DFT results

Formula & Space group & Theory & Result \\
\hline
nickel dioxide & Pnnm, orthorhombic & GGA-PBE & magnetic moment per atom 0.00 μB per atom \\
CsTlO$_2$ & I-42d, tetragonal & HSE06+D3 & calculated direct band gap 1.89 eV; mass per unit volume 7.31 g cm⁻³; ΔE vs. competing phases -19 meV atom⁻¹ \\
FeVN$_2$ & P6$_3$/mmc, hexagonal & r²SCAN & magnetic moment per atom 1.00 μB per atom \\
SrScF$_5$ & C2/c, monoclinic & r2SCAN+rVV10 & volume 16.9 Å³/atom \\
BaSrTe$_4$ & I422, tetragonal & r2SCAN+rVV10 & formation enthalpy -1.38 eV atom⁻¹ \\
RbMg$_2$IO$_6$ & P-31m, trigonal & GGA-PBE & mass per unit volume 3.38 g cm⁻³; ΔE vs. competing phases -33 meV atom⁻¹; E$_{coh}$ 3.95 eV atom⁻¹ \\
KPrO$_2$ & R-3m, rhombohedral & r²SCAN & formation enthalpy -2.81 eV atom⁻¹ \\
Ba$_4$ThSb$_2$Se$_3$ & R3m, rhombohedral & r2SCAN+rVV10 & mass per unit volume 5.68 g cm⁻³; E$_{coh}$ 4.79 eV atom⁻¹ \\
MgBe3V8O24 & P1 & r²SCAN & volume 22.4 Å³/atom \\
Cs$_2$BaAsI & P6$_3$/mmc, hexagonal & GGA-PBE & volume 62.3 Å³/atom \\
RuScBa2O6 & P4/mmm & r²SCAN & magnetic moment per atom 0.00 μB per atom \\
AuIn$_3$Sb$_2$Te$_2$ & P-4m2, tetragonal & r2SCAN+rVV10 & G-modulus 18 GPa; Young's modulus 48 GPa \\